Task: estimate the r2SCAN+rVV10 result for Sn3KSbTe5 (R3m, #160).
Answer: static dielectric constant 126.0

Q: What does DFT (r2SCAN) give for Ta2SrO6 (Pnma, #62)?
A: The static dielectric constant is 46.5.
In experiments on Ta2SrO6 (phase not stated), the static permittivity is 110.

Q: What does DFT (r2SCAN) give for TaSm3O7 (Ama2, #40)?
A: The static dielectric constant is 28.0.

Task: estimate the hybrid DFT (HSE06) result for NbK2SbO6 (I4/mmm, #139).
Answer: static dielectric constant 39.7

Task: estimate the hybrid DFT (HSE06) result for PbCa2F6 (Immm, #71).
Answer: static dielectric constant 13.1

Task: estimate the DFT (r2SCAN) result for CaNa2B2O5 (C2, #5).
Answer: static dielectric constant 6.1

Q: What does DFT (r2SCAN) give for ScTiTaO6 (Pc)?
A: The static dielectric constant is 29.3.

Q: What does DFT (r2SCAN) give for K5BiMoO4 (P21)?
A: The static dielectric constant is 10.7.

Q: What does DFT (r2SCAN) give for Bi2LaKO6 (R3, #146)?
A: The static dielectric constant is 26.3.

Task: estimate the DFT (r2SCAN) result for SnKF3 (R3c, #161).
Answer: static dielectric constant 5.7

Q: What does r2SCAN+rVV10 give for TaO4Cl (Cc, #9)?
A: The static dielectric constant is 50.1.

Task: estimate the DFT (r2SCAN) result for Mg2CaN2 (P-3m1, #164).
Answer: static dielectric constant 16.0